First-principles data

r²SCAN predicts that Al on Si's site with added H near the interface of nitrided SiO2 on the polar faces of 4H-SiC (5.8 Å into the 4H-SiC from interface 1, the Si face, (0001), of 4H-SiC against nitrided SiO2) (remark: one site in one model; a metastable level in HSE06; the same calculation in HSE06 missed its lab check) has an ε(-1/-2) − E$_{VBM}$, 4H-SiC of 1.45 eV.
HISS predicts that V_O near the Al$_{2}$O$_{3}$/4H-SiC(0001) interface (0.8 Å into the amorphous Al2O3 from interface 1, the Si face, (0001), of 4H-SiC against Al2O3) (remark: one site in one model; a metastable level in HSE06; a lower structure may be missing; the same calculation in HSE06 missed its lab check) has an ε(+2/+1) − E$_{VBM}$, 4H-SiC of 1.58 eV.